According to TASK, interstitial H near the amorphous SiO2/β-Ga2O3(010) interface (1.6 Å into the amorphous SiO2 from interface 2, bonded to 1 O at charge +1, bonded to 1 Ga at charge -1) (remark: one site in one model; includes a wider rearrangement of the stack; its depth differs with its charge; the same calculation in HSE06 missed its lab check) has a transition level above valence band of β-Ga2O3 (+1/-1) of 2.70 eV.

According to r2SCAN+rVV10, a 6-atom Re cluster on bare θ-TaN(0001), ending in Ta (unreacted with the surface) (remark: this method missed its lab check; a larger cell may hold a lower, longer shape; the program warned about an electronic state; the slab's magnetism may be an artefact) has an energy of the heaped or upright form less the flat-lying form of 1.68 eV.

At the HSE06 ΔSCF on r2SCAN+rVV10 geometries level, an O atom (in C6H15O6Si; bonded to C and Si; accepting an H bond from O; one of 3 alike) of the adsorbed product of the step O-Si(OEt)3* + O3 → O-Si(OEt)2(OCHMe-OOOH)* (earlier: Si(OEt)4 binds at O-H and loses OEt as EtOH) on α-cristobalite SiO2(101) with 4.9 single silanols per nm² (coverage 0.61 per nm²) (remark: not checked against measurements; the product may have lower forms) shows a core-level O 1s binding-energy shift (relative to O bonded to C and Si in gaseous Si(OEt)4) of 0.85 eV.

At the r2SCAN+rVV10 level, the reaction Ga-O + HBr → Ga-Br + H-O of one molecule with one Ga-O bond in amorphous Ga2O3 network (at one 2.01 Å bond picked as typical, with the attacked Ga bonded to 6 O, and the leaving O to 3 Ga at angles of 107° and 131° to the bond, in the product) (remark: a learned potential made the glass; other bonds change too; the molecule falls apart with no barrier) shows a Bader charge of the attacked Ga of 1.91 e, a Bader charge of the leaving O of -1.28 e, a Bader charge of the molecule's Br of -0.53 e and a Bader charge of the transferred H of 0.60 e.

At the ωB97M-V/SMD//B3LYP-D4 level, the second transition state in the aqueous cleavage of the Si-O bond of Si(OSiH3)2(O⁻)-OSiH3 (a cluster model of SiO2 in an alkali) by OH⁻ (3 further explicit waters, etchant at 1 mol/L, associative path; at this point: Si-O breaks) (remark: continuum solvation is poor at so high a charge) shows a Si-O Wiberg bond order (bond to the leaving group) of 0.25, an intrinsic atomic orbital charge on the central Si of 1.82 e and an intrinsic atomic orbital charge on the leaving O of -1.04 e.

At the hybrid DFT (HSE06) level, C interstitial in a TiN(001)/monoclinic HfO2(010)/TiN(001) stack containing 7.5 additional O per nm² (0.7 Å from the electrode's outer plane at interface 1, 9.4×10¹³ per cm²) (remark: one site in one model; another form of the defect shifts it differently; only its sign was checked against measurements) shows a shift of the electron barrier (positive if the effective work function rises) of 0.00 eV.

According to DFT (r2SCAN), a Ga vacancy near the GaN(1-100)/SiO2 interface (1.5 Å into the GaN from interface 2, at a site bonded to 4 N) (remark: one site in one model; the same calculation in HSE06 missed its lab check) has a transition level above valence band of GaN (0/-1) of 0.84 eV and a transition level above valence band of GaN (-1/-2) of 1.29 eV.

According to r2SCAN+rVV10, antipolar orthorhombic (Pbca) ZrO2 with Al on 3.12% of the cation sites and V on 3.12% of the cation sites (stress-free, one quasi-random Zr30AlVO64 cell) has a volume per cation site of 33.22 Å³.

At the TASK on r2SCAN+rVV10 geometries level, arsenic-doped 2H-MoS2 (P63/mmc) at a doping concentration of 2.3×10²¹ cm⁻³ (6.25% of S sites) (bulk layered crystal, periodic array of neutral dopants, at the undoped r2SCAN+rVV10 lattice, no spin-orbit coupling) (remark: not checked against measurements) shows an energy of the conduction valley at K relative to the valley between Γ and K (undoped host) of -0.072 eV.

According to hybrid DFT (HSE06), the tin–cadmium complex (SnGa–CdGa) in gallium mononitride (charge +1, spin 1/2, about Cs symmetry, nucleus: N with 3 Ga at 1.90 to 1.92 Å and 1 Cd at 2.13 Å, 3.57 Å from the atom with the most spin, mean of 2 alike) has a principal ¹⁴N hyperfine value (smallest in size) of -1.24 MHz, a principal ¹⁴N hyperfine value (middle in size) of -1.28 MHz, a principal ¹⁴N hyperfine value (largest in size) of 7.94 MHz and a core-polarization part of the isotropic ¹⁴N hyperfine coupling of -3.05 MHz.

According to r2SCAN on r2SCAN+rVV10 geometries, a surface O atom (bonded to H and Zr, and to Zn of the adsorbate; 0.4 Å above the adsorbate-free surface's top heavy atom) beside intact adsorbed ZnEt2 on hydroxylated monoclinic ZrO2 (-111) facet with 4.5 μ-OH groups per nm² (coverage 0.75 per nm²) (remark: a bond of the surface opens) has a Bader charge of O (ground state) of -1.28 e and a Bader charge of O (with the core hole, counting its charge) of -0.82 e.

According to r2SCAN-D4//ωB97X-D3(BJ), the encounter complex in the gas-phase protolytic reaction of Al(C2H5)2(CH3O) with CH3OH yielding Al(C2H5)(CH3O)2 and C2H6 (singlet) (remark: not checked against measurements) has an enthalpy at 298 K relative to the separated reactants of -84.8 kJ/mol.

According to rev-vdW-DF2, the reaction MoOBr* → MoBr* + O* on Si-terminated Mo3Si(110) precovered with 8.9 O per nm² (1.35 nm² cell) (remark: the layer has a lower arrangement that the search missed; the layer rearranges into a higher form than its reference, and a lower one may exist) has a Mo-O distance in the transition state (breaking bond) of 2.49 Å, a magnitude of the transition state's imaginary frequency (rigid slab) of 164 cm-1, a net Bader charge on the adsorbate in the transition state of -1.15 e and a zero-point correction to the forward barrier of -0.03 eV.

According to PBEsol at r2SCAN's lattice, the phosphorus–beryllium complex (PIn–BeIn) in indium monophosphide (charge -1, Cs symmetry, local vibrational mode: the 3rd highest of 13 found about its light atoms) (remark: further local modes may be missing; the cell may be too small) has a harmonic wavenumber (64-site cell, one k-point) of 458 cm-1.

According to a mean-field microkinetic model on RPBE//rev-vdW-DF2 (worse than guessing on published processes), ABC-type thermal ALD of W on W(110) (A = WCl5, B = HI, C = H2) (doses: 10 Pa for 2 s then 100 Pa for 10 s then 100 Pa for 10 s, with 5 s purges) (remark: this model missed its lab check; depends on steps whose barriers are unknown; self-limited growth) has a net W growth per cycle (400 °C) of 0.31 atoms/nm².

At the optB88-vdW//rev-vdW-DF2 level, COOH/Ru(10-15) with 1.8 acac nm⁻² preadsorbed (1.69 nm² cell, acac: acetylacetonate) (remark: the same calculation in rev-vdW-DF2 missed its lab check on clean surfaces) shows a formation energy (against H2O(g), CH4(g) and H2(g)) of 0.36 eV.